Computed values

[r2SCAN+DMFT at 600 K with a fixed double counting] GdMnSi [P4/nmm]: daylight transmittance of a metal's 10 nm film by DMFT = 32 %, paramagnet's gap in DMFT's optics = 0.0 eV, weight of the conductivity under 0.5 eV by DMFT, as a share of the bands' = 65 %, absorption coefficient at 5000 nm by DMFT = 22.2 per μm, reflectance at 5000 nm by DMFT = 80 %, solar absorptance of a flat surface by DMFT = 48.8 %
[r2SCAN+DMFT at 600 K with a fixed double counting] TbFe4C [P6/mmm] (remark: 4f levels left out): daylight transmittance of a metal's 10 nm film by DMFT = 22 %, paramagnet's gap in DMFT's optics = 0.0 eV, weight of the conductivity under 0.5 eV by DMFT, as a share of the bands' = 89 %, absorption coefficient at 5000 nm by DMFT = 28.6 per μm, reflectance at 5000 nm by DMFT = 84 %, solar absorptance of a flat surface by DMFT = 37.6 %
[r2SCAN+DMFT at 600 K with a fixed double counting] Mn3Fe [Pmmm]: daylight transmittance of a metal's 10 nm film by DMFT = 18 %, paramagnet's gap in DMFT's optics = 0.0 eV, weight of the conductivity under 0.5 eV by DMFT, as a share of the bands' = 51 %, absorption coefficient at 5000 nm by DMFT = 31.6 per μm, reflectance at 5000 nm by DMFT = 85 %, solar absorptance of a flat surface by DMFT = 31.4 %
[PBEsol+DMFT at 600 K with no U on the anions] CoO7P2 [P2_1/c] (remark: as a metal, which may be false): daylight transmittance of a metal's 10 nm film by DMFT = 62 %, weight of the conductivity under 0.5 eV by DMFT, as a share of the bands' = 55 %, solar absorptance of a metal's flat surface by DMFT = 76 %, absorption coefficient at 633 nm by DMFT = 24.5 per μm, reflectance at 633 nm by DMFT = 25 %, gap of the paramagnet in DMFT's optics = 0.0 eV
[r2SCAN+DMFT at 600 K with a fixed double counting] Fe8Mn [I4/mmm]: daylight transmittance of a metal's 10 nm film by DMFT = 17 %, paramagnet's gap in DMFT's optics = 0.0 eV, weight of the conductivity under 0.5 eV by DMFT, as a share of the bands' = 58 %, absorption coefficient at 5000 nm by DMFT = 38.0 per μm, reflectance at 5000 nm by DMFT = 88 %, solar absorptance of a flat surface by DMFT = 28.6 %
[r2SCAN+DMFT at 600 K with a fixed double counting] MnFe5 [Amm2]: daylight transmittance of a metal's 10 nm film by DMFT = 19 %, paramagnet's gap in DMFT's optics = 0.0 eV, weight of the conductivity under 0.5 eV by DMFT, as a share of the bands' = 70 %, absorption coefficient at 5000 nm by DMFT = 36.0 per μm, reflectance at 5000 nm by DMFT = 87 %, solar absorptance of a flat surface by DMFT = 28.2 %
[r2SCAN+DMFT at 600 K with a fixed double counting] GeMn2 [P6_3/mmc]: daylight transmittance of a metal's 10 nm film by DMFT = 25 %, paramagnet's gap in DMFT's optics = 0.0 eV, weight of the conductivity under 0.5 eV by DMFT, as a share of the bands' = 47 %, absorption coefficient at 5000 nm by DMFT = 22.2 per μm, reflectance at 5000 nm by DMFT = 80 %, solar absorptance of a flat surface by DMFT = 44.9 %
[r2SCAN+DMFT at 600 K with a fixed double counting] CoGeLa [P4/nmm]: daylight transmittance of a metal's 10 nm film by DMFT = 33 %, paramagnet's gap in DMFT's optics = 0.0 eV, weight of the conductivity under 0.5 eV by DMFT, as a share of the bands' = 91 %, absorption coefficient at 5000 nm by DMFT = 22.0 per μm, reflectance at 5000 nm by DMFT = 81 %, solar absorptance of a flat surface by DMFT = 50.4 %
[r2SCAN+DMFT at 600 K with a fixed double counting] Co4FeMn3 [P4/mmm]: daylight transmittance of a metal's 10 nm film by DMFT = 17 %, paramagnet's gap in DMFT's optics = 0.0 eV, weight of the conductivity under 0.5 eV by DMFT, as a share of the bands' = 42 %, absorption coefficient at 5000 nm by DMFT = 30.2 per μm, reflectance at 5000 nm by DMFT = 85 %, solar absorptance of a flat surface by DMFT = 30.4 %
[r2SCAN+DMFT at 600 K with a fixed double counting] CoNi [R-3m]: daylight transmittance of a metal's 10 nm film by DMFT = 25 %, paramagnet's gap in DMFT's optics = 0.0 eV, weight of the conductivity under 0.5 eV by DMFT, as a share of the bands' = 71 %, absorption coefficient at 5000 nm by DMFT = 54.6 per μm, reflectance at 5000 nm by DMFT = 93 %, solar absorptance of a flat surface by DMFT = 26.6 %